With optB88-vdW//rev-vdW-DF2, we obtain for the reaction of adsorbed NH₃ with adsorbed Cl to form adsorbed NH₂ and adsorbed HCl on the Si-terminated (111) facet of CoSi₂ (remark: not checked against measurements) a ΔrE for separately adsorbed species of 0.69 eV. Calculations on the reaction RuCpEt(CO)2 → C9H9O2Ru* + H* (by C-H scission; RuCpEt(CO)2 = dicarbonyl(cyclopentadienyl)(ethyl)ruthenium) on bare (110) face of molybdenum (simulation cell cross-section 1.12 nm²) with optB88-vdW//r²SCAN+rVV10 (remark: not checked against measurements) yield a reaction energy to the adsorbed products, relative to the separated reactants of -4.19 eV. Calculations on the reaction OH* + BuPO3H2 → O2P(OH)Bu* + H2O (BuPO3H2 = butylphosphonic acid) on non-crystalline SiO₂ with 4.1 surface OH groups per square nanometer (simulation cell cross-section 1.45 nm²) with ωB97M-V//r²SCAN+rVV10 (remark: not checked against measurements; one patch of a glass that a learned potential made; the slab has a lower form) yield a reaction energy to the adsorbed products, relative to the separated reactants of -1.29 eV, a ΔEr for non-interacting reactants going to non-interacting products of -0.88 eV and a product desorption energy of 0.41 eV. With r²SCAN+rVV10, we obtain for the reaction Ru(EtCp)2 → Ru(EtCp)* + EtCp* (Ru(EtCp)2 = bis(ethylcyclopentadienyl)ruthenium) on bare (110) face of tungsten (simulation cell cross-section 1.13 nm²) (remark: not checked against measurements) a reaction energy to the adsorbed products, relative to the separated reactants of -4.26 eV. Calculations on Cl atom transfer from adsorbed SiClI₃ to the Si-terminated (112) surface of tetragonal MoSi₂, leaving SiI₃* with RPBE//rev-vdW-DF2 (remark: not checked against measurements; an adsorbate has partly split) yield a ΔrE for separately adsorbed species of -0.58 eV. With optB88-vdW//rev-vdW-DF2, we obtain for the reaction CH₃C(CH)C(CH₂)CH₂* + O* → CH₃C(C)C(CH₂)CH₂* + OH* on the Ru(10-15) surface (remark: not checked against measurements) a ΔrE for separately adsorbed species of -0.23 eV. With rev-vdW-DF2, we obtain for the TaN(10-11) surface reaction CH₃C* → CH₂C* + H* (ε phase, N-terminated slab) (remark: not checked against measurements) a ΔrE for separately adsorbed species of -0.41 eV. With HSE06-D3(BJ)//r²SCAN+rVV10, we obtain for the reaction GeH3* → GeH2* + H* (decomposition of an adsorbed fragment; the group's H moves to a surface Si atom that is three or more bonds from its site, and its Ge atom bonds to a surface Si atom that is two bonds from its site) at the two atoms of one dimer (Si-GeH3 and Si-H) on otherwise clean Si(001)-2×1 (2.36 nm² cell) (remark: not checked against measurements) an E_rxn to the product, at the best site located of -0.97 eV.